Computed values

We ran GGA-PBEsol on Ga2In [I4/mmm, No. 139] and found that its near-Fermi-level density of states (DOS, window half-width ≈ 0.2 eV) is 0.373 states/eV per atom, its average Fermi velocity is 11.86 10⁵ m/s, its ħω_p (directional average) is 10.79 eV, its Drude plasma frequency for light polarized in the basal plane is 11.14 eV, its Drude plasma frequency for light polarized along c is 10.06 eV and its ρ × λ (directional average) is 6.565 10⁻¹⁶ Ω m².
We ran HSE06+D3(BJ) on ordered AlI0.5Br0.5 [C2/m, No. 12] (lattice fixed to that of Ga2IBr) and found that its calculated minimum vertical band gap is 1.297 eV.
When Zr8ZnCdGa2 [P422] is calculated with GGA-PBEsol, the formation energy per atom is -0.28 eV per atom.
We ran GAM on In2AgCa3 [P4/mmm, No. 123] and found that its mean atomic volume is 29.3 Å3/atom.
We ran LAK on Zn2Sr3P4 [C2/m, No. 12] (lattice fixed to that of Ba3Zn2P4) and found that its calculated minimum vertical band gap is 0.324 eV.
We ran PET-OMat-S+D3(BJ) (machine-learned potential) on In2Ga2Te5Se [Cm, No. 8] and found that its bulk modulus K is 29 GPa.
We ran PET-OMat-S (machine-learned potential) on KRbSe5 [Cm, No. 8] and found that its formation energy per atom is -0.60 eV per atom.
We ran GGA-PBEsol on FrLaO2 [P63/mmc] and found that its bulk modulus K is 72 GPa.
When In2CuAsSe2 [I-4m2, No. 119] (+3% (001) biaxial strain) is calculated with r²SCAN, the lattice parameter a is 4.338 angstrom, the unit-cell edge length c is 16.84 angstrom, the calculated density is 5.515 g/cm^3, the average distance from each atom to its closest neighbor is 2.551 angstrom, the shortest In–neighbor distance in the first coordination shell is 2.640 angstrom and the maximum distance from In to its first-shell neighbors is 2.659 angstrom.
When Pb6SSe5 [C2/m, No. 12] ((100) biaxial strain, ε_∥ = +1%, ε_⊥ = 0) is calculated with r²SCAN, the lowest zone-centre optic mode frequency (negative when imaginary) is -30.25 cm-1.
When ZnCuAs [P63mc, No. 186] (+1.6% (11-20) biaxial strain) is calculated with PET-MAD-S 1.6 (machine-learned potential), the lowest zone-centre optic mode frequency (negative when imaginary) is 33.16 cm-1.
When Nb2PtS4Se2 [C2/m, No. 12] is calculated with DFT-LDA (remark: doubtful: it includes the strain energy of another functional's geometry), the formation energy per atom is -0.89 eV per atom.
We ran BEEF-vdW on ordered InCl0.4Br0.6 [C2/m, No. 12] and found that its formation energy per atom is -0.94 eV per atom.
We ran vdW-DF-cx on CaN2Cl2 [C2/m, No. 12] (+0.8% (001) biaxial strain) and found that its mean atomic volume is 25.9 Å3/atom.
We ran GGA-PBEsol on NiSc2Mg [P4/mmm, No. 123] and found that its Θ_D (elastic) is 354.7 K.
We ran HISS+SOC on Ba5Bi2O2 [P4/mmm] and found that its calculated bandgap is 0.26 eV.